Simulation summary

Within r2SCAN, magnesium at the Σ7 (321)[-111] symmetric tilt grain boundary in fcc iridium (substituting for Ir 2.0 Å from the boundary plane, one solute atom per 0.83 nm²) (remark: this method missed its lab check) is found to have a segregation energy from a substitutional site in bulk Ir (negative if bound) of -0.17 eV.